[r2SCAN] Zr3Bi (space group P63/mmc): volume = 23.0 A^3/atom
[r2SCAN] trigonal LaGeAsO6 (space group P312): ρ = 5.74 g/cc, ΔE vs. competing phases = 47 meV per atom, cohesion energy = 5.38 eV atom⁻¹
[r2SCAN] rhombohedral KZn(BH4)3 (space group R3): net magnetization = 0.00 μB/atom
[r2SCAN] KFeTi2O6 (space group Amm2): ΔEf = -2.74 eV atom⁻¹
[r²SCAN+U] triclinic Cu2NiO4 (space group P-1): ρ = 5.78 g/cc, DOS at the Fermi level = 0.255 per eV per atom
[PBE] tetragonal V5SnB2 (space group I4/mcm): ΔEf = -0.38 eV atom⁻¹
[HSE06] Li2AgSb (space group F-43m): theoretical band gap Eg = 0.84 eV
[r2SCAN] monoclinic Mn2FeO4 (space group C2/c): theoretical direct gap Eg^dir = 0.41 eV